Simulation summary

lisiguangite (CuPtBiS₃), (001) face, thickness t = 18.7 Å; r²SCAN+D3(BJ)-ATM+SOC (remark: doubtful: it includes the strain energy of another functional's geometry); surface formation energy 0.5 J/m2
Mn₆Co₅Ni intermetallic in #71, (001) face, thickness t = 6.0 Å; r²SCAN+rVV10; surface formation energy 2.7 J/m2
Rh2CoAl in Fm-3m, (110) surface, 6.3 Å film; rMS-RPBEl (remark: doubtful: it includes the strain energy of another functional's geometry); surface formation energy 2.0 J/m2
TlCdSb in Pnma, (010) surface, 7.4 Å film; SevenNet-0 (machine-learned potential); surface formation energy 0.2 J/m2
Sr2PdIn2Sn4 in I4/mmm, (101) surface, 17.0 Å film; r2SCAN meta-GGA; surface formation energy 0.5 J/m2
Sc₂S₂Se in #71, (100) face, thickness t = 14.9 Å; r²SCAN+SOC (remark: doubtful: it includes the strain energy of another functional's geometry); surface formation energy 1.0 J/m2
Sn₃AsTe₂ in #12, (001) face, thickness t = 6.6 Å; PET-MAD-S 1.6 (machine-learned potential); surface formation energy 0.3 J/m2
TiHfCN in P4/mmm, (110) surface, 8.8 Å film; PET-OMat-S (machine-learned potential); surface formation energy 1.3 J/m2
RhCo₃ intermetallic in #123, (110) face, thickness t = 7.2 Å; r2SCAN meta-GGA (remark: doubtful: it includes the strain energy of another functional's geometry); surface formation energy 2.3 J/m2
Ni3CuAl3 in R3m, (11-20) surface, 6.7 Å film; HSE06 hybrid DFT (remark: doubtful: it includes the strain energy of another functional's geometry); surface formation energy 1.4 J/m2
hafnium nickel phosphide HfNiP in #62, (010) face, thickness t = 5.5 Å; DFT (PBEsol); surface formation energy 2.3 J/m2
CoNi₂ intermetallic in #164, (0001) face, thickness t = 12.0 Å; EAM (force field); surface formation energy 1.8 J/m2
scandium hafnium nitride Sc₂Hf₃N₄ in #164, (10-11) face, thickness t = 10.8 Å; r²SCAN+D3(BJ)-ATM+SOC (remark: doubtful: it includes the strain energy of another functional's geometry); surface formation energy 2.6 J/m2
magnesium zinc oxide MgZn₃O₄ in #12, (001) face, thickness t = 11.1 Å; MACE-MPA-0 (machine-learned potential); surface formation energy 0.6 J/m2
barium selenide Ba₂Se₃ in #2, (010) face, thickness t = 19.6 Å; PET-OMat-S+D3(BJ) (machine-learned potential); surface formation energy 0.6 J/m2
HfVGa intermetallic in #129, (100) face, thickness t = 5.5 Å; DFT (PBEsol); surface formation energy 2.5 J/m2
V₄GaGeC₂ in #187, (11-20) face, thickness t = 4.4 Å; DFT (PBEsol); surface formation energy 2.8 J/m2
Cs2TeI4 in I4/mmm, (101) surface, 19.3 Å film; HSE06 hybrid DFT; surface formation energy 0.1 J/m2
V₆Mo intermetallic in #12, (100) face, thickness t = 8.9 Å; DFT (PBEsol); surface formation energy 3.1 J/m2
Zr₃IrNi₂Zn₃ intermetallic in #189, (10-10) face, thickness t = 6.1 Å; DFT (PBEsol); surface formation energy 2.2 J/m2
Ti2Pd5 in C2/c, (001) surface, 10.6 Å film; r²SCAN-L (remark: doubtful: it includes the strain energy of another functional's geometry); surface formation energy 1.7 J/m2
Rh₃CoGa₄ intermetallic in #123, (110) face, thickness t = 8.4 Å; r2SCAN meta-GGA; surface formation energy 1.5 J/m2
TiIrPt intermetallic in #194, (10-10) face, thickness t = 11.3 Å; vdW-DF3-opt2 (remark: doubtful: it includes the strain energy of another functional's geometry); surface formation energy 2.3 J/m2
titanium chromium carbide TiCrC in #160, (11-20) face, thickness t = 5.9 Å; DFT-LDA (remark: doubtful: it includes the strain energy of another functional's geometry); surface formation energy 3.4 J/m2